DFT results

## MgCdSSe (P3m1), at 1 GPa
GGA-PBEsol results
remark: doubtful
low-frequency dielectric constant: 8.3

## wurtzite magnesium telluride
r²SCAN+D3(BJ)-ATM results
low-frequency dielectric constant: 7.2
experiment: static permittivity 6.1 (β, wurtzite)

## Zn3Sc2O6 (R3m)
GGA-PBEsol results
low-frequency dielectric constant: 15.7

## Cs3RbSr2Ca2As4 (Fmm2)
r²SCAN results
low-frequency dielectric constant: 12.6

## Si3GeO8 (No. 3)
r²SCAN results
low-frequency dielectric constant: 11.4

## KNa2POS3 (Cm), at 0.5 GPa
GGA-PBEsol results
low-frequency dielectric constant: 7.6

## Rb2SeO2F4 (No. 87), using the Rb2TeO2F4 cell parameters
GGA-PBEsol results
low-frequency dielectric constant: 6.7

## CsK4CuO2Se (No. 123), +1.5% [001] uniaxial strain
r²SCAN+D3(BJ)-ATM results
low-frequency dielectric constant: 8.1

## barium metatantalate (BaTa2O6) (No. 162), (11-20) in-plane biaxial strain of +3%, no out-of-plane cell relaxation
r²SCAN results
low-frequency dielectric constant: 18.7
experiment: BaTa2O6 (phase not stated): static permittivity 22 (film, sputtered)

## Mg2Zn3S2Te3 (No. 44)
r²SCAN results
low-frequency dielectric constant: 9.2

## Ra2SrBr6 (No. 189), using the Ba2SrBr6 cell parameters
GGA-PBEsol results
low-frequency dielectric constant: 9.1

## BeZn3S4 (No. 215), +1.6% [001] uniaxial strain, lateral dimensions fixed
r²SCAN results
low-frequency dielectric constant: 8.5

## BaMgAsH (P3m1)
GGA-PBEsol results
low-frequency dielectric constant: 15.6

## Na3Li3TePo2 (Imm2), +0.75% uniaxial strain along [001]
r²SCAN results
low-frequency dielectric constant: 8.7

## MgZn4SeTe4 (No. 160), at 1 gigapascals
r²SCAN results
low-frequency dielectric constant: 9.7

## AlRhF6 (No. 148), -1.5% [1-100] uniaxial strain
GGA-PBEsol results
low-frequency dielectric constant: 5.3

## cubic calcium hexafluorozirconate
r²SCAN results
low-frequency dielectric constant: 5.4

## BeTe (F-43m), +2.25% shear strain between [110] and [001]
GGA-PBEsol results
low-frequency dielectric constant: 8.6

## Li2CdSnBr6 (No. 146)
r²SCAN results
low-frequency dielectric constant: 17.3

## BaSnN2 (No. 122)
GGA-PBEsol results
low-frequency dielectric constant: 18.7

## BeZn3SeTeS2 (No. 25)
r²SCAN results
low-frequency dielectric constant: 9.4

## ZnGa2GeN4 (No. 6)
GGA-PBEsol results
remark: doubtful
low-frequency dielectric constant: 10.9

## Be4S3O (No. 215)
r²SCAN results
low-frequency dielectric constant: 8.5

## Rb2Ca2SbBi (No. 99), +3% [100] uniaxial strain, lateral dimensions fixed
GGA-PBEsol results
remark: doubtful
low-frequency dielectric constant: 13.2